Simulation summary

DFT-r2SCAN run on Nb3Al2C (space group P4132), Cr substituting for Nb, 1 in 24 (remark: doubtful: the moment doesn't fit the electron count, so bands are partly filled on this k-mesh) finished: total spin magnetic moment of the cell = 2.399 μ_B, highest spin moment of any atom = 2.336 μ_B
DFT-r2SCAN run on Ca2Mn2O2SSe (space group P1), point defect V(Mn)[0] (9-fold site), 32-atom cell finished: total spin magnetic moment of the cell = 3 μ_B, highest spin moment of any atom = 3.976 μ_B
DFT-r2SCAN run on LaAlTa2O8 (space group Cm), point defect F(O) (site 4 of 8), 6.25% F (remark: doubtful) finished: total spin magnetic moment of the cell = 0.333 μ_B, highest spin moment of any atom = 0.060 μ_B
DSH run on MgZnMo2N4 (space group P-3m1), point defect V(Mo)[0], 32-atom cell (remark: doubtful) finished: total spin magnetic moment of the cell = 0.222 μ_B, highest spin moment of any atom = 0.145 μ_B
r2SCAN+rVV10 run on SrAl4O7 (space group C2/c), vanadium substituting for strontium, 1 in 4 finished: total spin magnetic moment of the cell = 3 μ_B, highest spin moment of any atom = 2.519 μ_B
SOGGA run on GeC (space group P2/m), neutral C vacancy (site 2 of 2), 32-atom cell (remark: doubtful: the moment doesn't fit the electron count, so bands are partly filled on this k-mesh) finished: total spin magnetic moment of the cell = 1.037 μ_B, highest spin moment of any atom = 0.233 μ_B
DFT (LDA) run on α-quartz SiO2 (space group P3221), point defect Sb(Si), 11.1% Sb finished: total spin magnetic moment of the cell = 1 μ_B, highest spin moment of any atom = 0.199 μ_B
DFT-r2SCAN run on RbMgH2F (space group P4/mmm), point defect V(Mg)[0], 40-atom cell finished: total spin magnetic moment of the cell = 2 μ_B, highest spin moment of any atom = 0.220 μ_B
optPBE-vdW run on Cd4HgS4Se (space group P1), Bi substituting for S (site 4 of 4), 1 in 12 (remark: doubtful: the moment doesn't fit the electron count, so bands are partly filled on this k-mesh) finished: total spin magnetic moment of the cell = 0.758 μ_B, highest spin moment of any atom = 0.204 μ_B
DFT-r2SCAN run on antiperovskite Mn4N, point defect H(N), 1 in 7 (remark: doubtful: two programs disagree under PBEsol) finished: total spin magnetic moment of the cell = 99.07 μ_B, highest spin moment of any atom = 3.981 μ_B
DFT-r2SCAN run on ScGa3Al3N7 (space group Cm), point defect V(Al)[0] (site 3 of 3), 42-atom cell finished: total spin magnetic moment of the cell = 3 μ_B, highest spin moment of any atom = 0.636 μ_B
DFT-HSE06 run on TiSnPt2S8 (space group P3m1), point defect P(S) (site 5 of 8), 1 in 32 (remark: doubtful) finished: total spin magnetic moment of the cell = 0.500 μ_B, highest spin moment of any atom = 0.082 μ_B
MS1 run on chalcopyrite ZnSnP2 (space group I-42d), point defect Ta(Sn), 1 in 8 finished: total spin magnetic moment of the cell = 1 μ_B, highest spin moment of any atom = 0.536 μ_B
AK13 run on Al2TiO5 (space group Cmc21), Zn substituting for Al (site 1 of 2), 1 in 12 finished: total spin magnetic moment of the cell = 1 μ_B, highest spin moment of any atom = 0.214 μ_B
r2SCAN+rVV10 run on vysotskite (PdS) (space group P42/m), Fe substituting for Pd (site 2 of 3), 1 in 16 (remark: doubtful: the run may have ended in a false, metastable or unconverged electronic or spin state) finished: total spin magnetic moment of the cell = 2.074 μ_B, highest spin moment of any atom = 2.236 μ_B
DFT-r2SCAN run on LiBaBi (space group P4/nmm), point defect V(Bi)[0], 24-atom cell (remark: doubtful) finished: total spin magnetic moment of the cell = 0.162 μ_B, highest spin moment of any atom = 0.024 μ_B